| compound | case | method | entropy change from separated reactants to the transition state on the doublet potential energy surface at 298 K and 1 bar [J/(mol K)] | zero-point energy correction to the activation enthalpy from separated reactants (doublet pathway) [kJ mol⁻¹] |
|---|---|---|---|---|
| gas-phase protolysis Cu(acac)2 + HCOOH → Cu(HCOO)(acac) + Hacac | Hacac: acetylacetone (enol), acac: acetylacetonate | ωB97X-D3(BJ) | -168.1 | 2.6 |